At the mBJ level, Al5 B2 P7 (Imm2) shows a calculated band gap of 1.6 eV.
According to PET-MAD-S 1.6 (machine-learned potential), rutile hafnium oxide (P42/mnm) has an energy relative to the P21/c structure of 41.69 meV/atom.